{"compound": "YTh2GeSi4", "space_group": "Fdd2", "method": "HSE06", "energy of formation [eV per atom]": -0.7}